Computed values

Crystal & Space group & System & Functional & Result \\
\hline
4H-SiC & P63mc & +1.2% biaxial strain in the (0001) plane & non-SCC DFTB (tight binding) & lowest zone-center optical phonon frequency (negative if imaginary) 197.9 1/cm \\
ScInO3 & P6_3/mmc & - & DFT-r2SCAN & lowest zone-center optical phonon frequency (negative if imaginary) 72.16 1/cm \\
wurtzite aluminum antimonide & - & -0.75% strain applied along the [0001] axis & revPBE+D3(BJ) & lowest zone-center optical phonon frequency (negative if imaginary) 42.97 1/cm \\
ordered Mg0.5Zn0.5Se & P3m1 & -1.6% equibiaxial strain in (0001) & DFT-PBEsol & lowest zone-center optical phonon frequency (negative if imaginary) 48.11 1/cm \\
Al3Se2S & Cm & - & PET-OMAD-S+D3(BJ) (machine-learned potential) & lowest zone-center optical phonon frequency (negative if imaginary) 53.23 1/cm \\
aluminium chloride & R-3c & - & DFT-PBE & lowest zone-center optical phonon frequency (negative if imaginary) 113.7 1/cm; average ε_∞ 3.688 \\
ordered In0.5Ga0.5As0.5Sb0.5 & Pmm2 & - & DFT-PBEsol & lowest zone-center optical phonon frequency (negative if imaginary) 46.80 1/cm \\
2H-silicon & - & +1.6% strain applied along the [0001] axis & PET-OMAD-S (machine-learned potential) & lowest zone-center optical phonon frequency (negative if imaginary) 95.98 1/cm \\